DFT results

VN (P-6m2), Ni migration by the vacancy mechanism, on V's site, paired with a vacancy of V
functional: DFT-r2SCAN
Q_Bader(Ni), lowest-energy state: 0.70 e
μ(Ni) in the lowest-energy state: 0 μB
ΔV_rel (ground state): -0.6 Å3
nearest nickel-nitrogen separation in the lowest-energy state: 1.89 Å

DB_N + F (N back-bonded to 2 Ga and 1 Al) near the Al₂O₃/Al₀.₂₅Ga₀.₇₅N(0001) interface, 1.3 Å into the Al0.25Ga0.75N from interface 2, the N face, (000-1), of Al0.25Ga0.75N against Al2O3
functional: TASK
remark: one site in one model; shallow levels aren't counted; a lower structure may be missing; the passivant doesn't stay bonded at the defect; the defect moves or rebonds away from this site
most stable defect charge state with the Fermi energy at the valence-band maximum of Al₀.₂₅Ga₀.₇₅N: 0.00 e
stable charge state at the CBM of Al₀.₂₅Ga₀.₇₅N: -2 e

TS1 structure for attack of H₃PO₄ on Ge(OGeH₃)(OH)₂-OGeH₃ (a molecular model of GeO₂) leading to Ge–O cleavage in water, 3 further explicit waters, etchant at 1 mol/L, associative path; at this point: Ge-O forms and H transfer
functional: B3LYP-D4/C-PCM
length of the Ge–O bond to the leaving group: 1.785 Å
abs(ν_imag): 699 1/cm
bond-forming Ge–O distance: 2.044 Å
angle of the bond being formed to the leaving-group bond: 86 degrees

additional lanthanum atom in the amorphous Ta₄N matrix, relaxed from the largest voids, mean over sites
functional: DFT-r2SCAN
remark: this method missed its lab check; a learned potential made the glass; single hops understate the barrier to diffusion
lowest single-hop migration barrier: 3.30 eV
E_sol at the TS of the minimum-barrier hop (vs. bulk La): 5.37 eV

ordered Ga₀.₇₅Al₀.₂₅P (P4̄3m, No. 215), ruthenium atom occupying an aluminum lattice site (RuAl), an ordered alloy, in the growth that favours it most, with chemical potentials relative to the elements of -0.7 eV for Ru and -0.81 eV for Al
functional: r2SCAN with HSE06 band edges
remark: not checked against measurements
defect formation energy at mid-gap: 2.34 eV

the aqueous oxidation of the Ge-H bond of Ge(GeH3)3-H (a cluster model of germanium) by H2O2 with HF, 3 further explicit waters, etchant at 1 mol/L, its parts already together, one-step oxidation
functional: ωB97M-V/C-PCM//B3LYP-D4
remark: this method missed its lab check; probably too high, as this functional overestimates saddles with a long O-O bond
transition-state Gibbs free energy relative to separated reactants, Ge-O and H-O formation, Ge-H and O-O cleavage and H transfer at 25 °C: 155.9 kJ/mol

α-cristobalite SiO₂(101) terminated by 4.9 non-geminal single silanol groups per nm², reaction O-SiH2(NEt2)* + O3 → O-SiH(NEt2)(OOOH)* (oxidant's insertion; following O-H* + SiH2(NEt2)2 → O-SiH2(NEt2)* + HNEt2; the grafted Si is bonded to one O of the surface), 1.63 nm² cell
functional: r2SCAN+rVV10
TS distance between the Si and O atoms that become bonded: 3.26 Å
TS distance between the H and O atoms that become bonded: 1.44 Å
TS bond length of the Si–H bond that is cleaved: 1.61 Å
lower bound on ν_imag at the transition state: 393 1/cm

lone cobalt atom on copper (100) carrying 25% of a monolayer of sulfur
functional: r2SCAN+rVV10
remark: the added element's arrangement is assumed
nearest S neighbor distance at the minimum-energy binding site: 2.25 Å
vertical adatom height in the most favourable adsorption site, referenced to the clean surface's outermost atom: 0.33 Å
q_Bader at the most stable adsorption site: 0.56 e
abs(ms) of the adatom from Hirshfeld partitioning, lowest-energy adsorption site: 1.92 μB